Computed values

A surface Ir atom (bonded to 9 Ir, and to Br of the adsorbate; 0.1 Å above the adsorbate-free surface's top heavy atom; one of 5 alike) beside reacted SiBr4 (split into Br2Si (on Ir) and 2 × Br (on Ir)) on pristine Ir(111) (adsorption density 0.98 nm⁻²) was studied in r²SCAN+rVV10 (remark: other products may be lower), where its d_min(Ir–Ir) equals 2.69 Å, its maximum bond distance r_max(Ir–Ir) equals 2.80 Å and its Ir–Br(ads) bond length equals 2.62 Å.